We ran RPBE//r2SCAN+rVV10 on the etch step (*Si)GeI3 + I2(g) → *SiI + GeI4(g) (I2 breaking the last Ge-Si back bond) on Si(111) with one H on each top Si atom (cell area 1.15 nm²) (remark: not checked against measurements; crowded by its periodic images) and found that its binding energy of the reactant on the surface before reaction (negative if bound) is 0.14 eV. When the etch step (*O)3Si(OH) + HI(g) → (*O)3SiI + H2O(g) (HI replacing OH) on α-cristobalite SiO2(101) with 4.9 single silanols per nm² (1.63 nm² cell) is calculated with RPBE//r2SCAN+rVV10 (remark: not checked against measurements), the binding energy of the reactant on the surface before reaction (negative if bound) is 0.00 eV, the energy change of reaction, separated reactants to products after desorption is 0.40 eV, the ΔE (separated reactants → separated products, best site) is 0.37 eV, the reaction energy from the separated reactants to the adsorbed products, before desorption is 0.13 eV and the energy to desorb the gaseous product is 0.26 eV. We ran r2SCAN+rVV10 on the reaction SiH3CH3(g) → SiH3* + CH3* (dissociative adsorption) at neighbouring atoms of two dimers in one row (bare Ge and bare Ge) on hydrogen-passivated (2×1) reconstruction of the silicon (001) surface, outside the reaction site (surface supercell of 2.36 nm²) (remark: not checked against measurements) and found that its pre-reaction adsorption energy, negative when bound is -0.41 eV and its reaction energy relative to the separated reactants is -1.89 eV. We ran rev-vdW-DF2//r2SCAN+rVV10 on the reaction SiH2Cl2(g) + H* → SiHCl2* + H2(g) (exchange with a surface group; the two bonds swap partners) at a surface Ge atom on hydrogen-terminated Ge(001)-2×1 surface (surface supercell of 2.56 nm²) (remark: not checked against measurements) and found that its pre-reaction adsorption energy, negative when bound is -0.24 eV, its energy change on going from the separated reactants to the separated products is -0.46 eV, its reaction energy from separated reactants to adsorbed products, before desorption is -0.51 eV and its desorption energy of the volatile product is 0.05 eV.